DFT results

r²SCAN run on Na2TlBiI4Br2 (space group P1, #1) finished: volume = 39.6 Å³/atom
PBEsol+D4 run on ordered Cs0.5Rb0.5NaS (space group P4mm, #99) finished: volume = 27.8 Å³/atom
PBEsol run on Zn3In2O6 (space group R3m, #160), +1.5% biaxial strain in the (0001) plane finished: volume = 12.9 Å³/atom
PBEsol run on BaAs3 (space group C2/m, #12), +1.6% biaxial strain in the (001) plane finished: volume = 27.0 Å³/atom
r2SCAN+rVV10 run on C2Si3 (space group Cm, #8) finished: volume = 11.8 Å³/atom
PBEsol run on Rh5Cu (space group P4/mmm), at 4 GPa finished: volume = 13.0 Å³/atom
r²SCAN run on ordered Rb0.75K0.25I (space group Cmmm, #65), -2% biaxial strain in the (001) plane finished: volume = 48.0 Å³/atom
HSE12s+SOC run on WCu3Al4 (space group Cmmm, #65) finished: volume = 13.8 Å³/atom
PET-OMat-S (machine-learned potential) run on ZrSnTe (space group P4/nmm, #129) finished: volume = 24.7 Å³/atom
MACE-MPA-0 (machine-learned potential) run on Ba2Au2SnAs (space group P-6m2, #187) finished: volume = 30.5 Å³/atom
r²SCAN run on ordered Ta0.75Nb0.25Pt (space group Fmm2, #42) finished: volume = 16.2 Å³/atom
MS-PBEl run on LaPtSb (space group I41md, #109) finished: volume = 25.6 Å³/atom